| compound | space group | case | method | remark | result |
|---|---|---|---|---|---|
| Al1 Nb2 O8 Y1 | C2 | - | GGA-PBEsol | - | ΔE<sub>f</sub> -3.03 eV per atom |
| S6 Se2 Ta1 W3 | Pmm2 | Br dopant on a Se site, site fraction 1/4 | rev-vdW-DF2 | - | density of states within about 0.4 eV of the Fermi energy 0.173 states/eV per atom |
| M-type LuTaO4 | C2/c | Te substituting for Lu, 1 in 4 | MACE-MPA-0+D3(BJ) (machine-learned potential) | - | substitution energy 8.37 eV |
| In3 Sb1 Te6 | P2<sub>1</sub>/m | Sn dopant on a Sb site, site fraction 1/4 | PET-OMAD-S+D3(BJ) (machine-learned potential) | - | substitution energy -0.34 eV |
| C4 Ge2 Si1 Sn1 | I2<sub>1</sub>2<sub>1</sub>2<sub>1</sub> | - | HSE | - | E<sub>mix</sub> (ref. SiGeC<sub>2</sub> and SnGeC<sub>2</sub>, both P-4m2) 6.707 meV per atom |
| Hf3 S4 Se4 Ti1 | Pm | atomically thin sheet, N = 2 layers | LDA | doubtful: the gap is so narrow that the bands may be inverted | reciprocal of the direction-averaged inverse hole effective mass 0.164 m_0 |
| InGa5P3As3 | P3m1 | neutral Li interstitial, 36-atom cell, from the pure elements | SCAN+rVV10 | doubtful: it includes the strain energy of another functional's geometry | defect formation energy 0.37 eV |
| Ni1 Si1 Zr1 | P4/nmm | (001) surface plane, 6.3-Å-thick slab | TM | - | WF 3.02 eV |